- hydroxyl-terminated α-Al2O3(0001) at a bridging OH coverage of 15.3 nm⁻², C atom (in a molecule with no bond to the surface; bonded to 2 H, N and C; one of 8 alike) of intact adsorbed Hf(NEt2)4, surface coverage 0.73 nm⁻²: HSE06 ΔSCF on r2SCAN+rVV10 geometries (remark: not checked against measurements) core-level C 1s binding-energy shift (relative to C bonded to 2 H, N and C in gaseous Hf(NEt2)4, a mean over 8 such atoms) -0.74 eV
- amorphous SiO2 with 2.1 OSiMe3 and 2.1 OH per nm², C atom (in C2H4O; bonded to 3 H and C) of reacted MeCHO (turned into C3H7O (with CH3 from the slab, on Si)), coverage 0.69 per nm²: PBEsol ΔSCF on r2SCAN+rVV10 geometries (remark: not checked against measurements; one small patch, and a learned potential made the glass; the surface is metastable, as it has a lower form; other products may be lower) core-level C 1s binding-energy shift (relative to C bonded to 3 H and C in gaseous MeCHO) -1.74 eV
- bare Pd(111) surface, C atom (in C3H9Si; bonded to 3 H and Si; one of 3 alike) of reacted SiHMe3 (split into C3H9Si (on Pd) and H (on Pd)), surface coverage 0.95 nm⁻²: PBEsol ΔSCF on r2SCAN+rVV10 geometries (remark: not checked against measurements; other products may be lower) core-level C 1s binding-energy shift (relative to C bonded to 3 H and Si in gaseous SiHMe3, after adding the adsorbate-free surface's work function) -1.46 eV
- Ru(0001)-(2×2) with 0.25 ML of O in hcp sites, C atom (bonded to 2 H, C and Zn; C-C 1.53 Å, C-Zn 1.97 Å) of intact adsorbed ZnEt2, surface coverage 0.57 nm⁻²: RPBE ΔSCF on r2SCAN+rVV10 geometries (remark: not checked against measurements; at best metastable, as a reacted form is lower) core-level C 1s binding-energy shift (relative to C bonded to 2 H, C and Zn in gaseous ZnEt2, after adding the adsorbate-free surface's work function) -1.31 eV
- (001) facet of monoclinic-phase HfO2, fluorinated to 7.6 bridging F per nm², C atom (bonded to 3 H and Si, and to Hf of the surface) of intact adsorbed SiMe3(NHSiMe3), surface coverage 0.95 nm⁻²: HSE06 ΔSCF on r2SCAN+rVV10 geometries (remark: not checked against measurements; one of several forms of this termination; the surface is metastable, as it has a lower form) core-level C 1s binding-energy shift (relative to C bonded to 3 H and Si in gaseous SiMe3(NHSiMe3)) 0.00 eV
- silicon (100) surface (2×1) whose dimers each carry one hydrogen atom and one OH group, with all the groups on the same side of the row, C atom (in a molecule with no bond to the surface; bonded to 3 H and Si; one of 6 alike) of intact adsorbed SiMe3(NHSiMe3), surface coverage 0.85 nm⁻²: PBEsol ΔSCF on r2SCAN+rVV10 geometries (remark: not checked against measurements; the surface is metastable, as it has a lower form) core-level C 1s binding-energy shift (relative to C bonded to 3 H and Si in gaseous SiMe3(NHSiMe3)) -0.71 eV
- pristine β-Si3N4(0001), C atom (in C6H14NSi; bonded to H, N and 2 C; one of 2 alike) of reacted SiH3(NiPr2) (split into C6H14NSi (on N and Si), H (on Si) and 2 × H (on N)), surface coverage 0.67 nm⁻²: r2SCAN ΔSCF on r2SCAN+rVV10 geometries (remark: not checked against measurements; the surface is metastable, as it has a lower form; other products may be lower) core-level C 1s binding-energy shift (relative to C bonded to H, N and 2 C in gaseous SiH3(NiPr2)) -0.29 eV, initial-state part of the C 1s shift (relative to C bonded to H, N and 2 C in gaseous SiH3(NiPr2)) 0.90 eV, final-state (screening) part of the C 1s shift (relative to C bonded to H, N and 2 C in gaseous SiH3(NiPr2)) -1.19 eV
- bare Mo(110) surface, C atom (bonded to O and Co, and to 3 Mo of the surface; one of 2 alike) of intact adsorbed Co(CO)3(NO), surface coverage 0.89 nm⁻²: RPBE ΔSCF on r2SCAN+rVV10 geometries (remark: not checked against measurements) C 1s BE shift (adsorbate-free surface WF added, ref. C bound to O and Co in Co(CO)3(NO) gas) -4.29 eV